Computed values

Sc3RuAl3Sn2 intermetallic in P-62m, No. 189 was studied in vdW-DF-cx (remark: doubtful: it includes the strain energy of another functional's geometry), where its ΔEf equals -0.65 eV atom⁻¹.

niobium molybdenum arsenide (NbMo3As6) in Cm, No. 8 was studied in PET-OMAD-S (machine-learned potential), where its ΔEf equals -0.34 eV atom⁻¹.

GaAlRh4FeAg in I-4m2, No. 119 was studied in DFT (PBEsol), where its ΔEf equals -0.39 eV atom⁻¹.

hafnium bismuth antimonide (Hf2BiSb5) in Cm, No. 8 was studied in PET-OMat-S (machine-learned potential), where its ΔEf equals -0.19 eV atom⁻¹.

Within PET-MAD-S 1.6 (machine-learned potential), Cs2GeF2Cl4 in I4/mmm, No. 139 is found to have a ΔEf of -2.09 eV atom⁻¹.

A nanosheet of Sn2TeS6 in P-31m, No. 162 (1 monolayer) was studied in revTPSS (remark: doubtful: it includes the strain energy of another functional's geometry), where its ΔEf equals -0.29 eV atom⁻¹.

A sheet of PH4I in P4/nmm (1 layer) was studied in r²SCAN+D3(BJ), where its ΔEf equals -0.06 eV atom⁻¹.

Within r2SCAN meta-GGA, trigonal barium disilicide is found to have a ΔEf of -0.42 eV atom⁻¹. Experimentally, BaSi2 (Pnma) has a formation enthalpy of -36.6 kcal/mol (298 K).

mercury zinc telluride (HgZn2Te3) in I-4m2, No. 119 was studied in r2SCAN meta-GGA, where its ΔEf equals -0.43 eV atom⁻¹.

Within HSE06 hybrid DFT, LaRhPdGa2 in P4/nmm (remark: doubtful: it includes the strain energy of another functional's geometry) is found to have a ΔEf of -1.01 eV atom⁻¹.

Within PET-OMat-S (machine-learned potential), Ag6P2TeS7 in Pm is found to have a ΔEf of -0.16 eV atom⁻¹.

LaAg2Zn intermetallic in R-3m, No. 166 was studied in HSE06 hybrid DFT (remark: doubtful: it includes the strain energy of another functional's geometry), where its ΔEf equals -0.25 eV atom⁻¹.

Ni3AgAl4 intermetallic in R3m, No. 160 was studied in SevenNet-0 (machine-learned potential), where its ΔEf equals 0.04 eV atom⁻¹.

Te4O9 in R-3, No. 148 was studied in DFT-LDA (remark: doubtful: it includes the strain energy of another functional's geometry), where its ΔEf equals -1.34 eV atom⁻¹.

Within HSE06 hybrid DFT, CaPdP in Pmc21 is found to have a ΔEf of -1.16 eV atom⁻¹.

Within MACE-MPA-0 (machine-learned potential), Sc6CoNiIn4 intermetallic in I4/mmm, No. 139 is found to have a ΔEf of -0.44 eV atom⁻¹.